Q: What does HSE06 give for Cl on O's site next to Ga on Al's site in α-Al2O3 (space group R-3c) (charge 0, spin 1/2, about C1 symmetry, nucleus: O with 3 Al at 1.81 to 1.93 Å and 1 Ga at 1.90 Å, 1.9 Å from the atom with the most spin) (remark: this charge is never the stable one)?
A: The net p spin on the atom (in its PAW sphere) is 0.089 electrons.